Simulation summary

Compound  Space group  System  experiment  Functional  Remark  Work function [eV]
LuScPt2Bi2  R3m  (11-20) surface, 7.0 Å film  -  DFT-PBE  -  3.93
CaB6  Pm-3m  (110) surface, 8.8 Å film  CaB6 (Pm-3m): work function = 2.86 eV (thermionic emitter)  rSCAN  -  5.23
NiPS3 (nickel hexathiohypodiphosphate)  -  neutral v_P in a sheet, calculated in a cell of 30 atoms  -  DFT-PBEsol  doubtful  5.02
NbWTeS3  -  free-standing 2D crystal  -  DFT-PBE  doubtful  5.69
PtGa(001) slab  P213, no. 198  5.0 Å thin film  -  DFT-r2SCAN  -  4.87
ThReB4  Cmmm  (010) surface, 4.8 Å film  -  r²SCAN+SOC  -  3.29
rock-salt indium monoarsenide(001) slab  Fm-3m, no. 225  14.4 Å thin film  InAs (zincblende, F-43m): work function = 4.55 eV  DFT (LDA)  -  4.87
InCu3O2(100) slab  P2, no. 3  13.6 Å thin film  -  DFT-PBEsol  -  4.11
Zr2NbCN2  Imm2  (010) surface, 9.1 Å film  -  DFT-PBEsol  -  2.79
ordered Ta0.25Nb0.75(110) slab  Fm-3m, no. 225  9.3 Å thin film  -  DFT (LDA)  -  5.12
TiSi  -  (010) film, about 8 Å thick, with Hf for the outermost Ti  -  DFT-PBE  -  3.52
SrNi2Ge2(101) slab  I4/mmm, no. 139  11.5 Å thin film  -  DFT-PBE  -  4.17